{"compound": "Ti3Fe", "space_group": "Immm", "method": "r2SCAN meta-GGA", "remark": "without LO-TO splitting", "highest zone-center phonon frequency [cm⁻¹]": 288}